First-principles data

1. Al1 In1 N4 Sc2 in R-3m: DFT (PBEsol) bulk modulus 213 GPa
2. Zr4Si4Se3S in I4mm: DFT (PBEsol) bulk modulus 113 GPa
3. In2Al5P3Bi4 in R3m: SevenNet-0 (machine-learned potential) bulk modulus 44 GPa
4. Cu1 Nb3 Ru4 in I4/mmm: DFT (PBEsol) bulk modulus 252 GPa